{"compound": "gaseous SiH(OMe)3⁺", "system": "doublet, cation of: trimethoxysilane", "method": "ωB97X-D3(BJ)", "largest angle subtended at Si by two O atoms [degrees]": 116}
{"compound": "gaseous Si(CH2SiMe3)(OMe)3", "system": "name: trimethoxy(trimethylsilylmethyl)silane", "method": "ωB97X-D3(BJ)", "largest O-Si-O angle (at the central atom) [degrees]": 111}
{"compound": "gaseous Si(GeH3)(OMe)3⁻", "system": "doublet, anion of: (germyl)trimethoxysilane", "method": "ωB97X-D3(BJ)", "remark": "the ion is at best metastable", "largest angle subtended at Si by two O atoms [degrees]": 107}